First-principles data

r²SCAN predicts that F₄O₂Rb₂W (C2/m, #12) has a Rb 4p PDOS per atom integrated over occupied states of 6.0, a band center ε_4p − E_VBM of occupied Rb states of -8.53 eV, a W 5d PDOS per atom integrated over occupied states of 3.0, a band center ε_5d − E_VBM of occupied W states of -4.44 eV, an O 2p PDOS per atom integrated over occupied states of 4.9 and a band center ε_2p − E_VBM of occupied O states of -1.03 eV. r²SCAN gives FeMn₃Ta₂ (R3̄m, #166) a Ta 5d PDOS per atom integrated over occupied states of 4.1, an occupied Ta 5d band center relative to the Fermi level of -2.39 eV, a Mn 3d PDOS per atom integrated over occupied states of 5.8, an occupied Mn 3d band center relative to the Fermi level of -2.33 eV, a Fe 3d PDOS per atom integrated over occupied states of 6.8 and an occupied Fe 3d band center relative to the Fermi level of -2.50 eV. r²SCAN predicts that ErGa₄Ni (Cmcm, #63) has a Ga 4p PDOS per atom integrated over occupied states of 2.1 and an occupied Ga 4p band center relative to the Fermi level of -3.89 eV. r2SCAN+rVV10 predicts that C₆H₁₀NNaO₉S (P1̄, #2) has a H 1s PDOS per atom integrated over occupied states of 0.5, a band center ε_1s − E_VBM of occupied H states of -6.34 eV, a S 3p PDOS per atom integrated over occupied states of 1.5 and a band center ε_3p − E_VBM of occupied S states of -6.67 eV. r²SCAN gives LaNiCuAl (R3m) a La 5d PDOS per atom integrated over occupied states of 2.2, an occupied La 5d band center relative to the Fermi level of -2.24 eV, a La 4f PDOS per atom integrated over occupied states of 0.2, an occupied La 4f band center relative to the Fermi level of -1.77 eV, a Ni 3d PDOS per atom integrated over occupied states of 8.9 and an occupied Ni 3d band center relative to the Fermi level of -1.85 eV. r2SCAN+U gives Cu₂NbO₂₄P₆V₃ (P1, #1) a P 3p PDOS per atom integrated over occupied states of 1.0, a band center ε_3p − E_VBM of occupied P states of -7.00 eV, an O 2p PDOS per atom integrated over occupied states of 5.0 and a band center ε_2p − E_VBM of occupied O states of -4.83 eV. r2SCAN+rVV10 predicts that AgHgS₂Tl (C2/m, #12) has a Tl 6s PDOS per atom integrated over occupied states of 1.8, a band center ε_6s − E_VBM of occupied Tl states of -4.78 eV, a Tl 6p PDOS per atom integrated over occupied states of 1.1, an Ag 4d PDOS per atom integrated over occupied states of 9.8, a band center ε_4d − E_VBM of occupied Ag states of -3.76 eV and a Hg 5d PDOS per atom integrated over occupied states of 9.9. r2SCAN+U gives Cr₄O₂₄P₆Zn₃ (P1̄, #2) a Zn 3d PDOS per atom integrated over occupied states of 9.9, a band center ε_3d − E_VBM of occupied Zn states of -4.71 eV, a Cr 3d PDOS per atom integrated over occupied states of 4.0, a band center ε_3d − E_VBM of occupied Cr states of -2.51 eV, a P 3p PDOS per atom integrated over occupied states of 1.0 and a band center ε_3p − E_VBM of occupied P states of -6.02 eV. r²SCAN predicts that La2Mg5Zn12 (R-3m) has a La 5d PDOS per atom integrated over occupied states of 3.2, an occupied La 5d band center relative to the Fermi level of -1.80 eV, a La 4f PDOS per atom integrated over occupied states of 0.2, an occupied La 4f band center relative to the Fermi level of -1.27 eV, a Zn 3d PDOS per atom integrated over occupied states of 10 and an occupied Zn 3d band center relative to the Fermi level of -7.47 eV. r2SCAN+rVV10 predicts that C₁₃H₁₇BrClNO₂ (P2₁, #4) has a C 2p PDOS per atom integrated over occupied states of 2.8, a band center ε_2p − E_VBM of occupied C states of -4.64 eV, a H 1s PDOS per atom integrated over occupied states of 0.7, a band center ε_1s − E_VBM of occupied H states of -4.87 eV, an O 2p PDOS per atom integrated over occupied states of 4.4 and a band center ε_2p − E_VBM of occupied O states of -3.37 eV. r2SCAN+rVV10 gives FeK₄P₂S₈ (P1̄, #2) a K 3p PDOS per atom integrated over occupied states of 6.0, a band center ε_3p − E_VBM of occupied K states of -13.73 eV, a Fe 3d PDOS per atom integrated over occupied states of 6.6, a band center ε_3d − E_VBM of occupied Fe states of -1.54 eV, a P 3p PDOS per atom integrated over occupied states of 2.8 and a S 3p PDOS per atom integrated over occupied states of 4.8. r²SCAN predicts that Sb₃SiTi₅ (P6₃/mcm, #193) has a Sb 5p PDOS per atom integrated over occupied states of 3.6 and an occupied Sb 5p band center relative to the Fermi level of -4.20 eV.